Computed values

With rev-vdW-DF2, we obtain for the transition state for diffusion of H into the Si-terminated hexagonal MoSi2(10-11) surface (end states: most stable surface site and most stable subsurface site down to 2.15 Å, moving atom: the most weakly adsorbed of 7 H per cell (9.8 nm⁻²), others remain adsorbed) a Δz of H from the topmost clean-surface atoms (positive outward) of -0.77 Å, a shortest H–Si distance of 1.77 Å, a shortest H–Mo distance of 1.80 Å, a distance d_H–H to the nearest neighbouring H of the overlayer of 2.33 Å and a Bader charge on H of -0.58 e.

With PBEsol on HSE06 geometries, we obtain for a vacant Hf site neighboring a P substitutional on Si in hafnon (HfSiO4) (charge 0, spin 1/2, about C1 symmetry, nucleus: Si with 4 O at 1.61 to 1.70 Å, 1.7 Å from the atom with the most spin) (remark: this charge is never the stable one; the isotropic part lacks core polarization) an isotropic ²⁹Si hyperfine parameter A_iso of 28.3 MHz and an anisotropic ²⁹Si hyperfine constant b (A∥ = a + 2b) of -0.66 MHz.

Calculations on an O vacancy with added NH near the interface of amorphous SiO2 on amorphous InGaZnO4 (model 2) (0.5 Å into the amorphous InGaZnO4 from interface 1) with HISS (remark: one site in one model; the passivant doesn't stay bonded at the defect; includes a wider rearrangement of the stack; an unsure charge correction; the same calculation in HSE06 missed its lab check) yield a thermodynamic charge-state transition energy (+6/+5) measured from the valence band top of amorphous InGaZnO4 of 1.54 eV and a thermodynamic charge-state transition energy (+5/0) measured from the valence band top of amorphous InGaZnO4 of 1.71 eV.

With r2SCAN-D4/SMD//B3LYP-D4, we obtain for aqueous-phase Si–N bond breaking by HF in silicon nitride modeled by the SiF3-N(SiH3)2 cluster (etchant 1 mol dm⁻³, 1 additional explicit solvent water, associative mechanism) (remark: this method missed its lab check) a reactant-complex free energy at 25 °C, referenced to the free reactants of 24.6 kJ mol⁻¹, a ΔG_TS1 referenced to the separate reactants (Si–F bond making and H transfer, T = 25 °C) of 30.4 kJ mol⁻¹, a Gibbs free energy at 25 °C of adduct intermediate Int1 referenced to the infinitely separated reactants of 26.3 kJ mol⁻¹, a Gibbs free energy change from the isolated reactants to the second transition state (hydrogen transfer) at 25 °C of 56.2 kJ mol⁻¹, a Gibbs free energy of the second intermediate (adduct) relative to the separated reactants at 25 °C of -6.8 kJ mol⁻¹ and a G_rel of the 3rd TS (Si-O bond-forming step, T = 25 °C, zero at separated reactants) of 7.4 kJ mol⁻¹.

With HSE06, we obtain for an Au substitutional on Si in zinc-blende SiC (3C polytype, charge -1, spin 1, about C3v symmetry, nucleus: Au with 4 C at 2.11 to 2.14 Å, part of the defect and with the most spin) (remark: transition-metal guests' couplings missed their lab check; the ground state is unsure; the orbital term is left out, and may be large) a smallest-magnitude principal value of the ¹⁹⁷Au hyperfine tensor of -56.3 MHz, a ¹⁹⁷Au principal hyperfine coupling constant of intermediate magnitude of -56.3 MHz, a ¹⁹⁷Au principal hyperfine coupling constant of largest magnitude of -89.0 MHz and a core contribution to the ¹⁹⁷Au Fermi-contact term (A1c) of -19.6 MHz.

With r2SCAN+rVV10, we obtain for acetic acid adsorbed on hydroxylated MgO(111), with 13.1 bridging OH per nm² (coverage 1.09 per nm², intact) a net Bader charge of the adsorbate of -0.10 e and a vacuum level shift ΔE_vac due to adsorption of 0.79 eV.

With r2SCAN+rVV10, we obtain for the reaction O-AlH2(NMe3)* + O3 → O-AlH(NMe3)(OOOH)* (oxidant's insertion; following O-H* + AlH3(NMe3) → O-AlH2(NMe3)* + H2; the grafted Al is bonded to one O of the surface) on α-cristobalite SiO2(101) with 4.9 single Si-OH groups per nm² (1.63 nm² slab cell) (remark: not checked against measurements) a pre-reaction adsorption energy, negative when bound of -0.34 eV, an E_rxn (product vs. separated reactants) of -4.27 eV and an E(product, best site found) − E(separated reactants) of -4.37 eV.

With r²SCAN, we obtain for a metal with a share of the trapped electrons at an O vacancy (charge 0) in amorphous mixed oxide of indium, gallium and zinc in the atomic proportions 2:1:3 (remark: such values missed their lab check; a learned potential made the glass; some sites may ionize in a larger cell) a mean absolute ⁷¹Ga quadrupolar coupling constant C_Q over 7 sites where that atom is Ga of 17.5 MHz, an absolute ⁷¹Ga C_Q (lowest of 7 sites where that metal is Ga) of 12.0 MHz, a maximum magnitude of C_Q(⁷¹Ga) over 7 such Ga sites of 25.1 MHz and a 1σ spread of the ⁷¹Ga NQCC (C_Q, absolute value) across 7 Ga-occupied sites of 4.8 MHz.

Calculations on Si2H6* + I* → SiH3SiH2* + HI* on Mo(321) predosed to 5.4 I per nm² (simulation cell of 1.11 nm² in the surface plane) with optB88-vdW//rev-vdW-DF2 (remark: not checked against measurements; the layer rearranges into a higher form than its reference, and a lower one may exist; an adsorbed state may be short-lived; it may split as it lands; an adsorbate has partly split) yield a surface reaction energy ΔE, each adsorbate in its own cell of 0.35 eV.

Calculations on gaseous Ta(CH3NCH2)(N(CH3)2)4 with ωB97M-V//ωB97X-D3(BJ) yield a ground-state multiplicity of 2.

Calculations on interstitial O near the interfaces of HfO2 over SiO2 on Si(001) (0.6 Å into the Si from interface 1, the upper (001) face of Si against SiO2, bonded to 2 Si at charge 0) with HISS (remark: one site in one model; shallow levels aren't counted; the defect moves or rebonds away from this site) yield an equilibrium charge state for any Fermi level position in the Si gap of 0.00 e.

With HSE06, we obtain for F on O's site next to Zr on Al's site in α-Al2O3 (R-3c) (charge -1, spin 1/2, about C1 symmetry, nucleus: F with 1 Al at 1.73 Å and 1 Zr at 2.11 Å, part of the defect, 2.11 Å from the atom with the most spin) (remark: in a test radical the isotropic part was over 25% off the all-electron value) an isotropic ¹⁹F hyperfine coupling constant of 51.8 MHz and a ¹⁹F dipolar hyperfine coupling T (A∥ = A_iso + 2T) of 59.2 MHz.

With r2SCAN+rVV10, we obtain for one H2O molecule in amorphous Na2Si2O5 (at one cell's lowest site, centred 2.34 Å from the nearest atom of the undisturbed glass, closest contact H to O 1.58 Å, at rest) (remark: a learned potential made the glass; for the intact gas, which may also react with the glass) a 7th largest harmonic wavenumber of the guest species with the host immobilized of 310 cm⁻¹, a 8th largest harmonic wavenumber of the guest species with the host immobilized of 250 cm⁻¹ and a 9th largest harmonic wavenumber of the guest species with the host immobilized of 160 cm⁻¹.

Calculations on the etch step CCl4(g) → CCl3 (near the surface, with no covalent bond to it) + Cl (on 1 Si), with the surface's N-Si and N-Si parted (CCl4 breaking its C-Cl bond) on unpassivated β-Si3N4 (10-10) surface (periodic slab with a lateral area of 1.32 nm²) with r2SCAN+rVV10 (remark: not checked against measurements; no saddle was found) yield an activation energy Ea referenced to the path's starting point of 0.00 eV.

With r2SCAN+rVV10, we obtain for a Cl atom (in Cl2MoO2; bonded to Mo; one of 2 alike) of reacted MoO2Cl2 (inserted into a surface Ge-Ge bond) on Ge(100)-(2×1), with one H on each dimer atom (coverage 0.78 per nm²) (remark: other products may be lower) a chlorine–molybdenum bond length of 2.35 Å and a height above the topmost non-hydrogen atom of the adsorbate-free surface of 2.8 Å.

Calculations on a short-circuited W(110)/wurtzite Al0.67Sc0.33N(0001)/W(110) capacitor (8 cation planes thick, ordered alloy with zigzag chains of the rarer cation, bcc W strained to fit the film, abrupt single-domain model, with 1 N added for each outermost cation at its top interface, polarized toward the top interface) with TASK on r2SCAN+rVV10 geometries (remark: not checked against measurements) yield a change in electron barrier height at the top interface relative to the stoichiometric interface of 0.51 eV.

Calculations on an O vacancy (charge +1; the missing O was bonded to 1 In, 1 Ga and 1 Zn; nearest metals In at 1.9 Å, Zn at 2.3 Å, Ga at 2.6 Å, In at 3.0 Å and In at 3.2 Å) in amorphous mixed oxide of indium, gallium and zinc in the atomic proportions 2:3:1 with HSE06 (remark: not checked against measurements; a learned potential made the glass) yield an energy relative to the average of the two neighboring charge states (positive if this form is never stable) of 0.96 eV.

Calculations on the H interstitial in zinc-blende ZnSe (q = +1, defect density 1×10²⁰ cm⁻³, without phonon-carrier scattering) with r2SCAN + T-matrix and Boltzmann transport (remark: this method missed its lab check on dopants that give free carriers; the defect's scattering is probably a little low; rough, as an atom is too loosely held to be harmonic) yield a κph at 300 K for a 20 nm phonon-boundary scattering length of 3.33 W/m·K, a κph at 300 K for a 100 nm phonon-boundary scattering length of 5.68 W/m·K and a κph at 300 K for a 1000 nm phonon-boundary scattering length of 8.38 W/m·K.

Calculations on the aqueous equilibrium [TeO(C2H3O2)(OH)4]⁻ + C2H4O2 ⇌ [TeO(C2H3O2)2(OH)3]⁻ + H2O (ligand, in any protonation state: acetate) with LC-ωPBE-D3(BJ)/SMD//B3LYP-D4 with no outer waters (remark: not checked against measurements, and ωB97M-V/SMD's mean absolute error on binding constants is 9.3 log units) yield a log10 equilibrium constant (25 °C) of -3.6.

With BEEF-vdW on rev-vdW-DF2 geometries, we obtain for an ordered monolayer of the phosphonic acid C11H26NO3P (R-PO(OH)2 → RPO3H* + ½ H2, R = 11-aminoundecyl) on clean Cu(100) (molecular coverage 5.26 nm⁻², 2 per periodic cell) (remark: not checked against measurements; a proton has passed between the heads, so the equation gives their average form) an energy change per molecule on reaction of the gas with the uncoated surface (negative if energy is released) of -1.91 eV.

Calculations on an O atom (bonded to 3 Si at 1.76 to 1.78 Å; 4.3 Å from the defect's centre; 3.0 Å into the amorphous SiO2 from the interface) at an O vacancy (charge +2; 4.8 Å into the amorphous SiO2 from the interface) in a stack of amorphous Al2O3/amorphous SiO2 heterostructure with r2SCAN ΔSCF on HSE06 geometries (remark: atoms' shifts narrowly missed their lab check; one small model of the interface; atoms move off their sites) yield a change in the same atom's O 1s binding energy on introducing the defect of 2.65 eV.

With PBEsol + defect scattering theory, we obtain for interstitial O next to a vacancy of Si in OsSi (Pm-3m) (remark: not checked against measurements; spin-orbit coupling would change it) a dilute-limit defect resistivity per at.% of 46.2 μΩ cm per at.%.

Calculations on the reaction 28/5 CuAl(s) + [CuCl]4(g) → 16/15 Cu9Al4(s) + 2/3 [AlCl3]2(g) with RPBE//rev-vdW-DF2 (remark: this method missed its lab check, putting depositions too far uphill) yield a reaction energy (electronic) of -4.71 eV, a Gibbs free energy of reaction at 200 °C and 1 bar partial pressure of each gas of -4.26 eV, a Gibbs free energy of reaction at 300 °C and 1 bar partial pressure of each gas of -4.17 eV and a Gibbs free energy of reaction at 400 °C and 1 bar partial pressure of each gas of -4.09 eV.

With TASK on r2SCAN geometries, we obtain for cubic BN (F-43m) with Si on 6.25% of the B sites (5.3×10²¹ cm⁻³) (periodic array of neutral dopants, at the undoped r2SCAN lattice, no spin-orbit coupling) (remark: the same calculation in HSE06 missed its lab check) a calculated doping-induced band gap change between the host-like band edges of -0.385 eV.

With HSE06, we obtain for a Ge substitutional on As in AlGa7As8 (#216) (site 16e of an ordered alloy, 4 Ga neighbours, ⟨d⟩ = 2.46 Å) (remark: spin-orbit coupling matters here, and is left out; may be too deep; not checked against measurements) an acceptor ionization energy (0/1-) of 0.18 eV and a charge-state transition level (0/1-) under the CBM of 1.31 eV.

With PBEsol, we obtain for Sr-doped, O-deficient tetragonal ZrO2 (P42/nmc) with Sr on 6.25% of cation sites and compensating vacancies on 3.12% of O sites (lattice-matched to the polar phase's (001) plane under -2% biaxial strain, own minimum-energy orientation, cation disorder from a single Zr30Sr2O62 SQS) (remark: the same calculation in r2SCAN+rVV10 missed its lab check) an energy relative to the polar orthorhombic Pca2_1 film of -17.5 meV per formula unit.

Calculations on hexafluoroacetylacetone (enol) adsorbed on a free monolayer of WS2 (molecularly adsorbed at 0.72 per nm²) with RPBE-D3//r2SCAN+rVV10 (remark: not checked against measurements) yield a ΔE_ads (negative means binding) of -0.47 eV.

Calculations on the gas-phase dissociation TeH(OtBu)⁻ → TeH + OtBu⁻ with ωB97M-V//ωB97X-D3(BJ) (remark: not checked against measurements) yield an energy change on dissociation at 0 K of 1.01 eV.

With ωB97M-V//r2SCAN+rVV10, we obtain for CF4 adsorbed on fluorinated rutile SnO2(110), with 4.7 terminal F and 4.7 bridging F per nm² (coverage 0.78 per nm², intact) (remark: not checked against measurements; depends on the slab's thickness) a ΔE_ads (negative means binding) of -0.23 eV.

Calculations on F on O's site in amorphous Ga-Zn oxide (Ga:Zn = 2:1) (at an O site originally bonded to Ga at 1.84 Å, Ga at 1.88 Å, Zn at 1.96 Å, Fermi level at the conduction band minimum, against ½F2 and ½O2) with r²SCAN (remark: a learned potential made the glass; not checked against measurements; one site in one model; includes a lasting rearrangement of the glass) yield a charged-state formation energy (q = +1) of -0.72 eV.

With HSE06 on r2SCAN geometries, we obtain for AlN (hexagonal, P63mc) with 6.25% Sn occupancy on the Al site (3.0×10²¹ cm⁻³) (periodic neutral impurities, r2SCAN lattice of the undoped host, spin-orbit coupling neglected) (remark: not checked against measurements) a calculated band gap of the pristine host of 5.584 eV and a calculated eigenvalue gap between occupied and empty bands of the doped system on the k-mesh used of 0.312 eV.

With RPBE//r2SCAN+rVV10, we obtain for the removal of one surface atom as Co(g) on (111) surface of CoSi2, terminated by a Si-Co-Si trilayer and initially bare, after adsorbing 0.9 N per square nanometre (lateral cell area of 1.10 nm²) (remark: not checked against measurements; a rebuilt layer, which a real surface needn't reach; an upper bound; r2SCAN+rVV10's magnetism here may be an artefact) a minimum removal energy over the sites sampled, any ligands coming from the surface of 5.00 eV.